[DFT (r2SCAN)] TaV5W4 (110) surface (P4/mmm), 8.7-Å-thick slab: work function φ = 4.83 eV
[DFT (r2SCAN)] Mg5La6Ag (Cmmm), (100) surface, 8.2 Å film: work function φ = 3.20 eV
[hybrid DFT (HSE06)] ScZr3In3 (0001) surface (P63/m), 12.2-Å-thick slab: work function φ = 3.90 eV
[hybrid DFT (HSE06)] NiBi (Cmcm), (100) surface, 5.5 Å film: work function φ = 4.10 eV
[HISS] Ba2MgAu (11-20) surface (R3m), 19.0-Å-thick slab: work function φ = 2.67 eV
[DFT (PBEsol)] AuIn8 (100) surface (I4/mmm), 4.9-Å-thick slab: work function φ = 4.21 eV
[DFT (PBEsol)] Ni2Cu4Al (11-20) surface (R3m), 5.1-Å-thick slab: work function φ = 4.46 eV
[HSE12s] Pd6Zn2B, thin film exposing the (111) face, approximately 9 Å thick, indexed in the ordered unit cell, with Pt on the outermost Pd sites (remark: doubtful): work function φ = 5.42 eV
[optB88-vdW] Hf2RuSi2 (C2/m), (010) surface, 6.0 Å film: work function φ = 4.53 eV
[DFT (PBEsol)] Mg2RhAu (110) surface (P4/mmm), 9.1-Å-thick slab: work function φ = 4.37 eV
[hybrid DFT (HSE06)] CaRuCoSi2 (100) surface (I-4m2), 6.0-Å-thick slab: work function φ = 4.30 eV
[DFT (r2SCAN)] SrPdP (001) surface (P213), 9.5-Å-thick slab: work function φ = 3.52 eV